{"formula": "orthorhombic CaY2O4", "sg": "Cmcm, No. 63", "xc": "DFT-r2SCAN", "bulk modulus [GPa]": 131}
{"formula": "Mg9Si5", "sg": "P63/m", "case": "Pb substituting for Si (site 3 of 3), 1 in 10", "xc": "rMS-RPBEl", "substitution energy [eV]": 0.20}
{"formula": "Hf3Co2Ga4", "sg": "P-6", "xc": "DFT-PBEsol", "formation energy [eV per atom]": -0.59}
{"formula": "Ga2TeSe", "sg": "P-1", "case": "neutral Se-on-Ga antisite (site 4 of 4), 32-atom cell", "xc": "r²SCAN+D3(BJ)", "net spin moment of the cell [μB]": 1, "largest spin moment on one atom [μB]": 0.360}
{"formula": "tetragonal SrTe2", "sg": "I4/mcm, No. 140", "xc": "r²SCAN+SOC", "calculated band gap [eV]": 0.52}
{"formula": "tetragonal Hf2Pt9Zn", "sg": "P4/mmm, No. 123", "case": "Cu substituting for Pt (site 2 of 4), 1/18 substitution", "xc": "DFT-r2SCAN", "substitution energy [eV]": 0.72}
{"formula": "triclinic Nb5S2", "sg": "P-1, No. 2", "case": "neutral vacant S site, calculated in a cell of 28 atoms", "xc": "HISS", "density of states within about 0.4 eV of the Fermi level [states/eV per atom]": 0.478}
{"formula": "Mg2TiRh4In", "sg": "P4/mmm", "case": "Ga substituting for In, 1 in 4", "xc": "r²SCAN+D3(BJ)", "substitution energy [eV]": -0.48}
{"formula": "cubic Pd6Zn2B(111) surface", "sg": "Fm-3m, No. 225", "case": "d_slab = 4.6 Å", "xc": "WC", "remark": "doubtful", "work function [eV]": 4.94}
{"formula": "BaCa6Mg2", "sg": "P4/mmm", "case": "neutral Ca vacancy (site 3 of 3), 36-atom cell, from the pure elements", "xc": "PET-MAD-S 1.6 (machine-learned potential)", "formation energy [eV]": 1.04}
{"formula": "tetragonal Rb2PdH2", "sg": "I4/mmm, No. 139", "xc": "MACE-MPA-0 (machine-learned potential)", "elastic constant C11 [GPa]": 25.31, "elastic constant C12 [GPa]": 14.96, "elastic constant C13 [GPa]": 7.70, "elastic constant C33 [GPa]": 39.35, "elastic constant C44 [GPa]": -2.05}
{"formula": "rhombohedral SrMgPdZn", "sg": "R3m, No. 160", "case": "neutral vacant Mg site, calculated in a cell of 32 atoms", "xc": "DFT-r2SCAN", "mean outward shift of the defect site's first shell of neighbours [Å]": -0.426, "largest shift of a host atom [Å]": 1.023}
{"formula": "orthorhombic Ti3Ir2CuGaAl2(010) surface", "sg": "Amm2, No. 38", "case": "d_slab = 12.4 Å", "xc": "DFT-HSE06", "calculated band gap [eV]": 0.00}
{"formula": "trigonal ordered Sn0.0625Si0.9375", "sg": "P3m1, No. 156", "case": "neutral vacant Si site (site 9 of 15), calculated in a cell of 64 atoms", "xc": "HSE03", "density of states within about 0.4 eV of the Fermi level [states/eV per atom]": 0.074}
{"formula": "K2PtCl6-type K2TiCl6(111) surface", "case": "d_slab = 11.2 Å", "xc": "DFT-HSE06", "calculated band gap [eV]": 3.62}
{"formula": "orthorhombic In4AlP3As2", "sg": "Imm2, No. 44", "case": "neutral Al on the P site (next to 4 In), calculated in a cell of 30 atoms", "xc": "DFT-PBEsol", "remark": "doubtful: it relaxed to a cell whose proportions differ from the given one's by over 8%", "calculated gap between filled and empty levels [eV]": 0.000}